orthorhombic Al1 Pt2 (space group Pnma) was studied in MEAM (force field), where its atomic volume equals 14.5 Å³ per atom.
ZrRh6Al (space group P4/mmm) (+1% biaxial strain in the (001) plane) was studied in r2SCAN, where its atomic volume equals 14.6 Å³ per atom.
orthorhombic As1 Au2 Cs4 P1 (space group Amm2) was studied in PBEsol, where its atomic volume equals 34.4 Å³ per atom.
tetragonal Ge1 W7 (space group I4/mmm) was studied in r2SCAN, where its atomic volume equals 15.7 Å³ per atom.
Within r2SCAN, Li3NbS2Se2 (space group Cmm2) (-1.6% biaxial strain in the (100) plane) is found to have an atomic volume of 28.4 Å³ per atom.
SnSi2O4 (space group Pmc21) was studied in PBEsol, where its atomic volume equals 11.4 Å³ per atom.
cubic F6 Rb1 Rh1 Sr1 (space group F-43m) was studied in LDA, where its atomic volume equals 13.4 Å³ per atom.
Within HSE06, monoclinic Pb6 S1 Se1 Te4 (space group Cm) (-2% biaxial strain in the (100) plane) is found to have an atomic volume of 31.5 Å³ per atom.